DFT results

Calculations on a neutral Zn interstitial in ZnSnAs2 in P3m1 (36-atom cell) with PBE yield a maximum host-atom displacement Δr_max of 0.109 Å.
With PBE+D3(BJ), we obtain for a neutral H interstitial defect in ZrTe₂ in #164 (27-atom supercell) a maximum host-atom displacement Δr_max of 0.275 Å.
With r²SCAN, we obtain for a neutral S-site vacancy in TaNa₃S₄ in #215 (32-atom supercell) a maximum host-atom displacement Δr_max of 0.292 Å.
With PBE, we obtain for a neutral H interstitial defect in Mn₂TiB₆ in #166 (36-atom supercell) a maximum host-atom displacement Δr_max of 0.073 Å.
With PBE, we obtain for a neutral N interstitial in Ta3NbTi2C6 in Pm (24-atom cell) a maximum host-atom displacement Δr_max of 0.176 Å.
Calculations on a neutral Li interstitial defect in SiO₂ in #182 (36-atom supercell) with PBE yield a maximum host-atom displacement Δr_max of 0.487 Å.
Calculations on the neutral O self-interstitial in ordered Zr₀.₅Ti₀.₅O₂ in #7 (24-atom supercell) with r²SCAN yield a maximum host-atom displacement Δr_max of 0.366 Å.
With PBEsol, we obtain for a neutral H interstitial in SnTi2O6 in C2 (36-atom cell) a maximum host-atom displacement Δr_max of 1.001 Å.
With PBEsol, we obtain for the neutral O self-interstitial in Ni₃TeO₆ in #146 (40-atom supercell) a maximum host-atom displacement Δr_max of 0.729 Å.
With PBE+D3(BJ), we obtain for a neutral Cu interstitial defect in ordered ZrSe₀.₅Te₁.₅ in #156 (24-atom supercell) a maximum host-atom displacement Δr_max of 0.078 Å.
With PBE, we obtain for a neutral O interstitial in Mn2NiO3 in P-3m1 (48-atom cell) a maximum host-atom displacement Δr_max of 1.638 Å.
Calculations on a neutral O interstitial defect in AlIn₅N₆ in #156 (36-atom supercell) with PBE yield a maximum host-atom displacement Δr_max of 0.666 Å.
Calculations on a neutral H interstitial defect in WNbSe₄ in #187 (24-atom supercell) with rVV10 yield a maximum host-atom displacement Δr_max of 0.057 Å.
Calculations on a neutral O interstitial defect in Ta₄HfC₅ in #12 (30-atom supercell) with PBEsol yield a maximum host-atom displacement Δr_max of 0.332 Å.
With PBEsol, we obtain for the neutral Si self-interstitial in ordered Ge₀.₃₇₅Si₀.₆₂₅ in #6 (32-atom supercell) a maximum host-atom displacement Δr_max of 0.198 Å.
With PBEsol, we obtain for the neutral In self-interstitial in ordered In₀.₇₅Ga₀.₂₅N in #160 (32-atom supercell) a maximum host-atom displacement Δr_max of 2.627 Å.
With PBEsol, we obtain for a neutral H interstitial in Mg3NiF8 in P2/m (24-atom cell) a maximum host-atom displacement Δr_max of 0.692 Å.
Calculations on a neutral Ge interstitial in Ge2Sb2Te5 in Cm (36-atom cell) with PBE yield a maximum host-atom displacement Δr_max of 0.228 Å.
With r²SCAN, we obtain for a neutral Si interstitial in Sr3CaSi8 in R32 (24-atom cell) a maximum host-atom displacement Δr_max of 1.281 Å.
With PBEsol, we obtain for a neutral C-site vacancy (site 5 of 5) in Ge₅Si₂C₅ in #6 (24-atom supercell) a maximum host-atom displacement Δr_max of 0.365 Å.
With r²SCAN, we obtain for a neutral Cu interstitial in Os3Sn15O14 in Cm (32-atom cell) a maximum host-atom displacement Δr_max of 0.245 Å.
Calculations on a neutral O interstitial defect in MoTiS₂Se₂ in #187 (24-atom supercell) with PBE+D3(BJ) yield a maximum host-atom displacement Δr_max of 0.700 Å.
Calculations on a neutral O-site vacancy (site 2 of 5) in Nb₂Ta₂Sr₂Ba₃O₁₅ in #156 (24-atom supercell) with PBEsol yield a maximum host-atom displacement Δr_max of 0.168 Å.
With PBE, we obtain for the neutral Pd self-interstitial in Pd in #225 (27-atom supercell) a maximum host-atom displacement Δr_max of 0.376 Å.
Calculations on a neutral O interstitial defect in AgAu in #166 (32-atom supercell) with PBE yield a maximum host-atom displacement Δr_max of 0.316 Å.
Calculations on a neutral H interstitial in cubic MnZrF6 in Fm-3m (32-atom cell) with r²SCAN yield a maximum host-atom displacement Δr_max of 0.008 Å.
With PBEsol, we obtain for a neutral Zn interstitial in SrZn13 in Fm-3c (28-atom cell) a maximum host-atom displacement Δr_max of 1.123 Å.
Calculations on a neutral H interstitial in Li2MgMn3O8 in R-3m (28-atom cell) with PBE yield a maximum host-atom displacement Δr_max of 0.968 Å.
Calculations on a neutral H interstitial in Ga4Al4P5As3 in Cm (32-atom cell) with r²SCAN yield a maximum host-atom displacement Δr_max of 0.391 Å.
Calculations on the neutral N self-interstitial in ordered Sc₀.₅In₀.₅N in #6 (24-atom supercell) with r²SCAN yield a maximum host-atom displacement Δr_max of 0.588 Å.
Calculations on the neutral N self-interstitial in B1 HfN (32-atom supercell) with PBE yield a maximum host-atom displacement Δr_max of 0.331 Å.
With PBEsol, we obtain for a neutral Cd interstitial in CdBiO2Br in P21/m (30-atom cell) a maximum host-atom displacement Δr_max of 0.622 Å.